| Compound | Space group | Case | Functional | Remark | Defect formation enthalpy ΔH$_{f}$ [eV] |
|---|---|---|---|---|---|
| NbYBe$_{2}$Si$_{2}$ | P$\bar{3}$m1 | neutral missing Be atom, supercell size: 24 atoms, reference: pure elements | RPBE | doubtful: it includes the strain energy of another functional's geometry | 0.67 |
| HgCd$_{2}$S$_{3}$ | P3m1 | neutral missing S atom (site 2 of 6), supercell size: 36 atoms, reference: pure elements | PBEsol | - | 1.64 |
| SnHfS$_{3}$Se | P3m1 | neutral Se self-interstitial, supercell size: 24 atoms, reference: pure elements | PBE+D3(BJ) | - | 2.01 |
| InGa5N6 | P3m1 | neutral N vacancy (site 5 of 6), 36-atom cell, from the pure elements | PBE | - | 3.35 |
| CdSb$_{2}$TiS$_{6}$ | R3 | neutral missing Sb atom (site 1 of 2), supercell size: 30 atoms, reference: pure elements | r2SCAN | doubtful: it includes the strain energy of another functional's geometry | 1.97 |
| Ta$_{2}$PdS$_{3}$Se$_{3}$ | Cm | neutral missing Ta atom (next to 4 S and 3 Se), supercell size: 27 atoms, reference: pure elements | PBE+D3(BJ) | - | 5.89 |
| A-type yttrium(III) oxide | - | neutral missing O atom (6-fold site), Y-rich environment, 30 atoms per supercell | LDA | doubtful: it includes the strain energy of another functional's geometry | 0.16 |
| rock salt zinc(II) oxide | Fm$\bar{3}$m | neutral H interstitial, Zn-rich environment, 32 atoms per supercell | PBE+D4 | doubtful: it includes the strain energy of another functional's geometry | 1.96 |
| Cd$_{4}$KP$_{3}$ | R$\bar{3}$m | neutral missing K atom, 32-atom supercell at -3% equibiaxial strain parallel to (0001), pure elements as reservoirs | r2SCAN+D3(BJ) | doubtful: it includes the strain energy of another functional's geometry | 2.38 |
| WMoSSe3 | P3m1 | neutral Mo-on-W antisite, 24-atom cell, from the pure elements | PBE+D3(BJ) | - | -0.39 |
| 4H-elemental silver | - | neutral vacancy (site 2 of 2), supercell size: 36 atoms, reference: pure elements | EAM (force field) | - | 0.97 |
| AlBN2 | P3m1 | neutral O interstitial, under -1.6% of biaxial strain in the (0001) plane, 36-atom cell, from the pure elements | MACE-MPA-0 (machine-learned potential) | - | 0.50 |
| fcc copper | - | neutral N interstitial, supercell size: 27 atoms, reference: pure elements | PBEsol | - | 2.07 |
| LaRhGe3 | Fmm2 | neutral Ge vacancy (4-fold site), under +1.2% of biaxial strain in the (110) plane (on the ordered crystal's own axes), 25-atom cell, from the pure elements | r2SCAN | doubtful: it includes the strain energy of another functional's geometry | 1.80 |
| trinickel tetrasulfide | I4$_{1}$/amd | neutral antisite S on the Ni sublattice (4-fold site), S-rich environment, 28 atoms per supercell | LDA | doubtful: it includes the strain energy of another functional's geometry | 0.92 |
| Ga2AlN2P | Cm | neutral N vacancy (site 4 of 4), 24-atom cell, from the pure elements | LDA | doubtful: it includes the strain energy of another functional's geometry | 3.33 |
| HfGe$_{2}$SiO$_{8}$ | Cmmm | neutral missing Ge atom, supercell size: 24 atoms, reference: pure elements | PBE | doubtful: it includes the strain energy of another functional's geometry | 9.46 |
| ScInGa2O6 | P-3m1 | neutral Ga vacancy, 30-atom cell, from the pure elements | MACE-MPA-0 (machine-learned potential) | - | 8.72 |
| MoTaS$_{2}$Se$_{2}$ | R3m | neutral missing Se atom (next to 3 Ta), supercell size: 24 atoms, reference: pure elements | r2SCAN+D3(BJ) | - | 2.40 |
| 4H-SiC | P63mc | neutral C-on-Si antisite (site 2 of 2), under -0.75% of biaxial strain in the (0001) plane, 32-atom cell, C-rich | MACE-MPA-0+D3(BJ) (machine-learned potential) | - | 3.45 |
| MoB2 | P63/mmc | neutral B vacancy (site 2 of 3), 48-atom cell, B-rich | rev-vdW-DF2 | doubtful: it includes the strain energy of another functional's geometry | 0.29 |
| WNbS$_{4}$ | P$\bar{6}$m2 | neutral missing Nb atom, supercell size: 24 atoms, reference: pure elements | MACE-MPA-0 (machine-learned potential) | doubtful: it includes the strain energy of another functional's geometry | 5.72 |
| Y$_{3}$LaP$_{4}$ | I4/mmm | neutral antisite La on the Y sublattice (site 1 of 2), supercell size: 32 atoms, reference: pure elements | vdW-DF-C09 | doubtful: it includes the strain energy of another functional's geometry | 0.23 |
| 6R-tantalum(IV) sulfide | - | neutral missing S atom (site 3 of 4), S-rich environment, 24 atoms per supercell | r2SCAN+rVV10 | - | 3.52 |